PET-OMat-S (machine-learned potential) gives Sc2Cu3Ga (R-3m) an elastic stiffness constant C44 of 39.83 GPa, a Poisson's ratio (Hill) of 0.289, a longitudinal sound velocity v_l (polycrystalline) of 5.100 km/s, a polycrystalline transverse sound velocity of 2.778 km/s and a Debye temperature from elastic wave velocities of 368.9 K.
MACE-MPA-0 (machine-learned potential) predicts that Li5Cd4 (P-3m1) has an elastic stiffness constant C44 of 13.45 GPa, a Poisson's ratio (Hill) of 0.249, a longitudinal sound velocity v_l (polycrystalline) of 3.240 km/s, a polycrystalline transverse sound velocity of 1.872 km/s and a Debye temperature from elastic wave velocities of 232.2 K.